DFT results

cubic magnesium zinc selenide (Mg₃ZnSe₄) (space group P4̄3m) by r2SCAN meta-GGA => r2SCAN Boltzmann-transport lattice thermal conductivity κl along the best-conducting direction at 300 K 16.21 W/m-K
triclinic cesium lithium titanium oxide (Cs₂Li₂TiO₄) (space group P1̄) by r2SCAN meta-GGA => crystallographic density Dx 4.23 g/cm^3, formation energy ΔEcp relative to the most competing phases -14 meV atom⁻¹, E_coh per atom 4.71 eV/atom
tetragonal Mg₂Zn₃SeS₄ (space group I4̄m2) by DD-RSH-CAM with spin-orbit coupling => computed difference between the lowest direct and fundamental band gaps (E_dir − Eg) in DD-RSH-CAM 0.00 eV
gamma-titanium monoaluminide (space group P4/mmm) by DFT (PBEsol) => crystallographic density Dx 3.94 g/cm^3, formation energy ΔEcp relative to the most competing phases -24 meV atom⁻¹, density of states at the Fermi level 0.90 per eV per atom [experiment: TiAl (γ, L1_0, P4/mmm): density 3.837 g/cm³]
hexagonal zirconium titanium arsenide (ZrTiAs₂) (space group P6₃mc) by r2SCAN meta-GGA => net magnetic moment μ 0.00 Bohr magnetons per atom
La4CoNi (space group P21/m), (021) surface, no spin by r2SCAN meta-GGA => surface energy per unit area 0.76 J/m^2
Y2GeO5 (space group C2/c) by r2SCAN meta-GGA => r2SCAN Boltzmann-transport lattice thermal conductivity κl along the best-conducting direction at 300 K 3.37 W/m-K
monoclinic holmium manganese ruthenium silicide (Ho₄Mn₃RuSi₄) (space group Pm) by r2SCAN meta-GGA => formation energy per atom -0.71 eV/atom
Cs2AgCd (space group R3m) by vdW-DF3-opt2 => formation energy per atom -0.04 eV/atom
monoclinic iron chromium vanadium oxide (Fe₃CrV₄O₁₆) (space group C2) by r²SCAN+U => elastic shear modulus 56 GPa, Young's modulus 149 GPa
triclinic Ag₆(TeO₆)(O₂) (space group P1̄) by r²SCAN+rVV10 => formation energy per atom -0.41 eV/atom
EuTm2O4 (space group Pnma) by harmonic phonons in HSE06 (as a correction to r²SCAN's, with PBEsol+U's Born charges) => 1D u_rms (O, 298 K, HSE06) 0.078 angstrom, HSE06 oxygen phonon band center 386 1/cm
rhombohedral ScAs₃S₆ (space group R3̄) by HSE06 hybrid DFT => computed Eg (direct) 2.48 eV, computed Eg^SOC 2.39 eV
rhombohedral calcium nitride chloride (space group R3̄m) by r2SCAN meta-GGA => bulk modulus B 65 GPa
hexagonal DyPdZn intermetallic (space group P6̄2m) by r²SCAN with the coupling to phonons => electronic specific heat coefficient γ calculated with r2SCAN 8.47 mJ/(mol K²)
clinoenstatite-type magnesium metagermanate by AMSET without the carriers' screening of phonons (r²SCAN's bands fitted to HSE06's, with spin-orbit coupling) => polar optical phonon (POP) fraction of intrinsic electron scattering at 900 K 99 %, AMSET n-type PF_best/PF_worst at 900 K and the optimal doping for the best axis 1.2, AMSET-calculated best-axis power factor (PF) at 900 K, maximized over electron concentration 2.4 μW/(cm K²), σ (AMSET, ne = 10¹⁹ cm⁻³, T = 900 K) 15 S/cm, μe (n = 10¹⁹ cm⁻³, 900 K, AMSET) 9 cm² V⁻¹ s⁻¹
tetragonal zirconium molybdenum nitride (ZrMoN) (space group P4/nmm), wavelength: 555, thickness: 200 by PBEsol, for the best-conducting or the mean polarisation (remark: above a zero of ε1 at 1.11 eV that is too damped to count) => first plasmon energy Ep (best-conducting or mean polarisation) 16.62 eV
cubic scandium gallium oxide (Sc₃Ga₅O₁₂) (space group Ia3̄d) by HSE06, on the structure from r²SCANh => HSE06 electronic dielectric constant 3.89
tetragonal bismuth nickel oxide (BiNiO₄) (space group I4₁md) by Boltzmann equation in r²SCAN+U (remark: without scattering by spins) => r2SCAN+U anisotropy ratio (max/min) of the lattice thermal conductivity at 300 K 1.56, lattice thermal conductivity κl along the lowest-conductivity direction, calculated with r²SCAN+U at 300 K 6.53 W/m-K, directionally averaged κL at 300 K (BTE, r2SCAN+U) 7.74 W/m-K
tetragonal magnesium mercury telluride (MgHgTe₂) (space group I4̄2d) by fully quasi-harmonic phonons in HSE06 (with r²SCAN's k-mesh correction) => HSE06 fully quasi-harmonic mean linear CTE at 300 K 7.1 ppm/K
orthorhombic hafnium vanadium phosphide (HfVP) (space group Pnma) by r2SCAN meta-GGA => average volume per atom 14.8 Å³/atom
CuAu-ordered copper indium disulfide (space group P4̄m2) by r2SCAN meta-GGA => r2SCAN Boltzmann-transport lattice thermal conductivity κl along the best-conducting direction at 300 K 9.98 W/m-K, relative increase in r²SCAN κ_lat at T = 300 K on removing phonon-isotope scattering 0.56 %
double perovskite calcium magnesium tungstate by r²SCAN+rVV10 => computed energy band gap 3.83 eV
perovskite CaRhO₃, (001) face by r2SCAN meta-GGA => WF 5.03 eV